Simulation summary

ordered Sr0.5Ba0.5CuAs (space group P-3m1) by DFT-PBEsol -> lowest optical phonon frequency at Γ (imaginary shown as negative) 78.01 cm^-1
Au2Ge2ScY (space group P3m1), +1.6% equibiaxial strain in (0001) by DFT-r2SCAN -> lowest optical phonon frequency at Γ (imaginary shown as negative) 67.24 cm^-1
Cu3S3SeV (space group R3m), +0.75% axial strain in the [11-20] direction by DFT-PBEsol -> lowest optical phonon frequency at Γ (imaginary shown as negative) 88.32 cm^-1, mean high-frequency relative permittivity 7.891, directionally averaged long-wavelength refractive index 2.809
Al3GeSr2 (space group Pmm2) by PET-OMat-S (machine-learned potential) -> lowest optical phonon frequency at Γ (imaginary shown as negative) 80.52 cm^-1
Ag2CuSbTe4 (space group I-42m) by DFT-PBEsol -> lowest optical phonon frequency at Γ (imaginary shown as negative) 37.28 cm^-1
CaMgAgY (space group F-43m) by PET-OMat-S (machine-learned potential) -> lowest optical phonon frequency at Γ (imaginary shown as negative) 69.86 cm^-1
ordered Mg0.25Hg0.5Zn0.25Se (space group R3m), +2.4% axial strain in the [0001] direction by DFT-r2SCAN -> lowest optical phonon frequency at Γ (imaginary shown as negative) 20.34 cm^-1
BaCdOSe (space group P63mc), +1.5% equibiaxial strain in (0001) by DFT-r2SCAN -> lowest optical phonon frequency at Γ (imaginary shown as negative) 41.85 cm^-1, mean high-frequency relative permittivity 4.971, directionally averaged long-wavelength refractive index 2.229, ne − no -0.232
CN (space group Pnnm), +1% axial strain in the [010] direction by DFT-HSE06 -> lowest optical phonon frequency at Γ (imaginary shown as negative) 303.9 cm^-1
AgZnGe (space group F-43m) by rev-vdW-DF2 -> lowest optical phonon frequency at Γ (imaginary shown as negative) 125.0 cm^-1
ordered Cd0.75Hg0.25SnS (space group Cm), uniaxial ε_[001] = +2%, ε⊥ = 0 by DFT-PBEsol -> lowest optical phonon frequency at Γ (imaginary shown as negative) 26.12 cm^-1
MgScS2 (space group R-3m) by PET-OMAD-S (machine-learned potential) -> lowest optical phonon frequency at Γ (imaginary shown as negative) 203.8 cm^-1